Computed values

crystal  system  method  remark  E_B(Ta 4f7/2) (E_F = 0, calibrated to one experimental line) [eV]  Ta 4f7/2 CLS relative to the substrate component [eV]  Ta 4f7/2 core-level shift excluding final-state screening, relative to the same line of the substrate [eV]  final-state component of the Ta 4f7/2 CLS (referenced to the substrate line) [eV]
bare Ta(110)  surface Ta atom (bonded to 10 Ta, and to Si of the adsorbate; level with the adsorbate-free surface's top heavy atom) beside the adsorbed product of the step SiH2Cl* → SiH2* + Cl* (earlier: SiH2Cl2 dissociates at its bond to Cl), coverage 0.81 per nm²  r2SCAN ΔSCF on r2SCAN+rVV10 geometries  its lab check passed, but had no case like this; the product may have lower forms  21.79  0.22  0.26  -0.04